Computed values

r2SCAN gives an H atom (neighbours In at 1.80 Å (which has 4 O); nearest O at 2.35 and 2.60 Å) at interstitial H (charge -1; as H on metal; nearest metals In at 1.8 Å, Ga at 2.2 Å, Ga at 2.5 Å, Ga at 2.7 Å and In at 2.8 Å) in a-InGaZnO (In:Ga:Zn = 1:4:1) (remark: such values missed their lab check, which had only other elements; a learned potential made the glass; usually not the lowest form at this charge; includes a lasting rearrangement of the glass) a quadrupolar coupling C_Q(²H) of 0.056 MHz and a η (EFG) of 0.17.
LAK on r²SCAN geometries predicts that an H atom (neighbours Ga at 1.57 Å (which has 4 O), In at 2.10 Å (3 O); nearest O at 2.41 and 2.69 Å) at an O vacancy holding one H (charge -1; as H on metal; the missing O was bonded to 1 In and 2 Ga; nearest metals In at 1.5 Å, Ga at 2.1 Å, Ga at 2.1 Å, In at 3.2 Å and Ga at 3.4 Å) in non-crystalline In-Ga oxide of metal composition In:Ga = 2:1 (remark: such values missed their lab check, which had only other elements; a learned potential made the glass; the structure isn't a minimum in HSE06; it may ionize in a larger cell; metals trap two of the electrons, and in HSE06 such forms are almost never as stable as charge +1) has a quadrupolar coupling C_Q(²H) of 0.082 MHz and a η (EFG) of 0.14.